DFT results

rock-salt titanium carbide, (110) biaxial strain, ε = -0.8% by PBEsol → phonon-limited resistivity at 300 K 11.8 μΩ cm; vs experimental value: unstrained TiC (face-centred cubic, Fm-3m): resistivity = 68 μΩ cm (298 K)